First-principles data

Q: What does ωB97M-V/SMD//B3LYP-D4 with no outer waters give for the aqueous conversion of [Cu(C2H8N2)2(H2O)2]²⁺ (octahedral, doublet, ligand bound by 4 amine N) to [Cu(C2H8N2)2(H2O)]²⁺ (square pyramidal, doublet, ligand bound by 4 amine N) (balanced by liquid water; ligand, in any protonation state: ethylenediamine) (remark: not checked against measurements)?
A: The standard Gibbs free energy change at 25 °C is -3.2 kJ/mol.

Task: estimate the LAK on r²SCAN geometries result for an O atom (bonded to 2 In and 2 Zn; 3.76 Å from the defect) at an O vacancy holding one H (charge +1; as H on metal; the missing O was bonded to 2 In and 2 Zn; nearest metals Zn at 1.9 Å, In at 2.0 Å, In at 2.2 Å, Zn at 2.4 Å and Zn at 3.0 Å) in amorphous indium gallium zinc oxide with an atomic ratio of In:Ga:Zn = 5:1:6 (remark: such values missed their lab check; a learned potential made the glass; the sign means little, as η is near 1).
Answer: oxygen-17 quadrupolar coupling C_Q 2.50 MHz

Q: What does r2SCAN meta-GGA give for hydrogen interstitial defect in amorphous In-Ga-Zn oxide of metal composition In:Ga:Zn = 4:1:1 (q = -1, d(H–Zn) = 1.61 Å, d(H–In) = 1.82 Å, d_min(H···O) = 2.24 Å) (remark: a learned potential made the glass; this method's wavenumbers just missed their lab check)?
A: The maximum harmonic vibrational wavenumber of H is 1702 1/cm and the q_Bader(H) is -0.36 e.

Q: What does r²SCAN+rVV10 give for the reaction Si-O + HBr → Si-Br + H-O of one molecule with one Si-O bond in bridged organosilica glass (SiCOH) with 25% CH2 and 75% O bridges (simulated as Si32C16O48H32) (at one Si–O–Si linkage of 130°, 1.63 Å breaking bond selected for a low-energy saddle point, target Si bonded to 3 O and 1 C, leaving O to 2 Si) (remark: not checked against measurements; the glass is a bond-switching model)?
A: The pre-reactive complex energy relative to the separated reactants (free molecule and empty glass) is -0.27 eV.

Task: estimate the r²SCAN-D4//ωB97X-D3(BJ) result for gaseous BCl2(SMe) (name: dichloro(methanethiolato)borane) (remark: not checked against measurements).
Answer: vertical ionization potential 9.69 eV, ionization energy (adiabatic) 9.37 eV, adiabatic EA 0.30 eV and E(neutral) − E(anion) at the anion's equilibrium geometry 1.75 eV

Task: estimate the r²SCAN + SOC + Boltzmann transport with a constant mean free path result for C1 Lu3 Sn1 [No. 221] (r2SCAN-optimized geometry) (remark: not checked against measurements).
Answer: transverse orbital magnetoresistance Δρ/ρ at Bλ = 100 T nm (averaged over three axes) 0.41 %, transverse orbital magnetoresistance Δρ/ρ at Bλ = 1000 T nm (averaged over three axes) 16 %, longitudinal orbital MR (three-axis average, field × mean free path = 100 T nm) 0.058 % and longitudinal orbital MR (three-axis average, field × mean free path = 1000 T nm) 2.1 %

Q: What does r²SCAN-D4//ωB97X-D3(BJ) give for the gas-phase DEA channel ZnCl(OH) + e⁻ → ZnCl⁻ + OH (remark: not checked against measurements)?
A: The thermochemical reaction threshold ΔE(0 K) is 1.97 eV.

Task: estimate the B2GP-PLYP-D3(BJ)//ωB97X-D3(BJ) result for the gas-phase dissociative ionization e⁻ + SiEt(NMe2)2 → Si(NMe2)2 + C2H5⁺ + 2 e⁻ (remark: not checked against measurements).
Answer: thermochemical reaction threshold ΔE(0 K) 9.64 eV

Q: What does ωB97M-V//ωB97X-D3(BJ) give for gaseous Mo(PhEt)(CO) (name: carbonyl(ethylbenzene)molybdenum) (remark: not checked against measurements)?
A: The vertical ionization potential is 6.34 eV, the ionization energy (adiabatic) is 6.13 eV, the VEA is 0.37 eV, the adiabatic EA is 0.61 eV and the E(neutral) − E(anion) at the anion's equilibrium geometry is 0.90 eV.

Q: What does rev-vdW-DF2 give for the band of the bend of CH bonded to two C (mixed with the C-C stretch of CH bonded to two C; the 2nd highest in wavenumber of 6 such; one mode per cell) at the reacting site after the step O-H* + SiPh(OMe)3 → O-SiPh(OMe)2* + MeOH on amorphous SiO2 with 4.1 OH/nm² (cell covering 1.5 square nanometres) (remark: not checked against measurements; one small patch, and a learned potential made the glass; the product may have lower forms)?
A: The infrared intensity per cell for polarization perpendicular to the surface is 1.5 km/mol.

Q: What does HSE06 on r²SCAN geometries give for an In atom (neighbours O at 2.07, 2.13, 2.14, 2.24 and 2.27 Å; nearest metal Ga at 3.02 Å; 7.21 Å from the defect) at an O vacancy holding one H (charge 0; as H on metal; the missing O was bonded to 1 In and 2 Ga; nearest metals Ga at 1.7 Å, In at 2.3 Å, Ga at 2.5 Å, Ga at 3.5 Å and Zn at 3.6 Å) in reduced-density amorphous InGaZnO4 (ρ = 5.53 g cm⁻³) (remark: a learned potential made the glass; it may ionize in a larger cell; this form is never the stable one in HSE06)?
A: The s contribution to the local spin moment in the PAW sphere is 0.004 electrons, the p-orbital spin population in the atom's PAW sphere is 0.001 electrons and the d spin density integrated over the atom's PAW sphere is 0.000 electrons.

Q: What does r2SCAN meta-GGA give for Zr-doped SnO2 (P42/mnm, 4.17% of Sn sites substituted, 1.1×10²¹ cm⁻³) (periodically doped with neutral impurities, r2SCAN cell parameters from before doping, excluding SOC) (remark: not checked against measurements)?
A: The CB group velocity divided by that of the pristine host, corrected for supercell folding and taken at the level one electron per impurity atom would reach is 0.96, the unfolded conduction-band spectral weight at the Fermi level expected for one electron per dopant is 95 %, the projection of the conduction band onto Zr atoms at the Fermi energy for one electron per dopant atom is 0.4 % and the host CB weight on the substitution site before doping (at E_F for one electron per dopant) is 2.2 %.

Q: What does r²SCAN-D4/SMD//B3LYP-D4 give for the aqueous oxidation of the Ge-H bond of GeH(GeH3)2-H (a cluster model of germanium) by HO2⁻ (1 further explicit water, etchant at 1 mol/L, one-step oxidation) (remark: this method missed its lab check; with so few waters the separated reactants lie too high, so the etchant seems too reactive; ωB97M-V's barriers for Ge and SiGe are far above those from measured etch rates)?
A: The Gibbs free energy barrier at 25 °C (largest rise from the reactants or any preceding minimum) is 78.7 kJ/mol and the lg(k/s⁻¹) per bond from Eyring theory at 25 °C and c(etchant) = 1 mol/L is -1.0.

Q: What does PBE0-D3(BJ) give for the gas-phase reaction Hf(OtBu)4 + H2O → Hf(OH)(OtBu)3 + tBuOH?
A: The absolute value of the TS imaginary frequency is 711 1/cm, the d_TS(O-H), breaking bond is 1.264 Å, the d_TS(Hf-O), breaking bond is 2.168 Å, the O···H separation in the TS structure for the nascent bond is 1.149 Å and the Hf···O separation in the TS structure for the nascent bond is 2.220 Å.

Task: estimate the CCSD(T)//ωB97X-D3(BJ) result for the appearance of F⁺ from gaseous CrF2 under electron impact (co-products: CrF + 2 e⁻) (remark: not checked against measurements).
Answer: thermochemical reaction threshold ΔE(0 K) 22.60 eV

Q: What does HSE06 on r²SCAN geometries give for a Zn atom (neighbours O at 1.92, 1.93, 1.97 and 2.02 Å; nearest metal Ga at 2.93 Å; 4.9 Å from the defect) at an O vacancy holding one H (charge 0; as H on metal; the missing O was bonded to 2 Ga and 1 Zn; nearest metals Ga at 1.9 Å, Ga at 1.9 Å, Zn at 2.0 Å, Ga at 3.6 Å and Ga at 3.6 Å) in amorphous GaZnO_x (Ga/Zn = 1/1) (remark: a learned potential made the glass; it may ionize in a larger cell; this form is never the stable one in HSE06)?
A: The s contribution to the local spin moment in the PAW sphere is 0.003 electrons, the p-orbital spin population in the atom's PAW sphere is 0.003 electrons and the d spin density integrated over the atom's PAW sphere is 0.001 electrons.

Q: What does DLPNO-CCSD(T)/CBS//B3LYP-D4 plus ωB97M-V/SMD solvation give for hydrolysis of the Si–O bond in the SiO2 cluster model SiF3-OSi(OH)3 by H2O in aqueous solution (neat H₂O, associative path, 3 added explicit H₂O) (remark: this method missed its lab check)?
A: The G(TS4) − G(separated reactants) for Si-O cleavage at 25 °C is 35.7 kJ/mol and the Gibbs energy ΔG of the post-reactive complex relative to the reactants at infinite separation (25 °C) is 24.9 kJ/mol.

Task: estimate the ωB97M-V//ωB97X-D3(BJ) result for gaseous CoH (name: cobalt monohydride) (remark: not checked against measurements).
Answer: vertical ionization potential 8.06 eV, ionization energy (adiabatic) 8.07 eV and VEA 0.46 eV

Task: estimate the ωB97M-V//ωB97X-D3(BJ) result for the gas-phase dissociation GeH2(py)⁺ → GeH2⁺ (as loosely held pieces) + pyridine (py: pyridine) (remark: not checked against measurements).
Answer: dissociation energy at 0 K 2.96 eV

Task: estimate the optB88-vdW//r²SCAN+rVV10 result for the reaction O-H* + Ru(EtCp)2 → O-Ru(EtCp)* + EtCpH (Ru(EtCp)2 = bis(ethylcyclopentadienyl)ruthenium) at a full inhibitor layer of butanethiol (bound by BuSH + OH* → C4H9S* + H2O; 3.1 per nm²) on amorphous Ta2O5 with 4.7 OH/nm² (cell footprint 1.27 nm²) (remark: not checked against measurements; one patch of a glass that a learned potential made; the slab has a lower form).
Answer: reaction energy to the adsorbed products, relative to the separated reactants 0.29 eV

Task: estimate the transition-state theory on CCSD(T)//PBE0-D3(BJ) with Lindemann falloff result for the gas-phase reaction Al(N(CH3)2)2(iPr-amd) → AlH(N(CH3)2)(iPr-amd) + CH3NCH2 (iPr-amd: N,N'-diisopropylacetamidinate) (remark: the same calculation in ωB97M-V missed its lab check on main-group rates).
Answer: log10(k_uni/s⁻¹) at 300 °C, 100 Pa N2 buffer gas -7.5

Task: estimate the r2SCAN meta-GGA result for Fe on Ga's site at the Ga core of the 90° Shockley partial in As1 Ga1 [No. 216] (Burgers vector 1/6⟨112⟩, line along ⟨110⟩, glide plane (111), core structure: glide set, with the double-period reconstruction, one defect per 16.0 Å of line).
Answer: shortest interatomic distance from Fe in the bulk crystal (charge state -1) 2.42 Å, Löwdin atomic charge on Fe in the bulk (q = -1) 0.96 e and m_Hirshfeld(Fe) in the bulk, q = -1 3.33 μB

Q: What does ωB97M-V//ωB97X-D3(BJ) give for the reactant complex of the gas-phase oxidative addition Mo(CO)5 + CH3CH2I → Mo(C2H5)I(CO)5 (singlet) (remark: not checked against measurements)?
A: The H_rel (298 K, separated reactants as zero) is -93.0 kJ/mol.

Task: estimate the PBEsol on r²SCAN+rVV10 geometries result for a rutile-based superlattice of TiO2 and SnO2 layered parallel to the (101) plane (P21/c phase, 2/1 stacking of cation planes, no applied stress, in the undistorted rutile frame) (remark: not checked against measurements; the rutile cell can't hold a distortion that may lower it).
Answer: average Born effective charge of O along the a axis -2.58 e, mean Born effective charge Z*_bb of O -2.62 e and average c-axis Born charge of oxygen -3.07 e